Calculated properties

Within r2SCAN, one additional Cl atom incorporated in an amorphous Ti$_{42}$C$_{17}$N$_{41}$ matrix (in one cell, at the highest saddle of the easiest endless path, with nearby atoms Ti 2.21, Ti 2.30, Ti 2.33, C 2.36 Å away) (remark: a learned potential made the glass; no mode is imaginary here, as the unstable one also moves the host) is found to have a vibrational frequency of Cl in the fixed host (lowest of three modes) of 186 cm⁻¹, a vibrational frequency of Cl in the fixed host (middle of three modes) of 348 cm⁻¹ and a vibrational frequency of Cl in the fixed host (highest of three modes) of 457 cm⁻¹.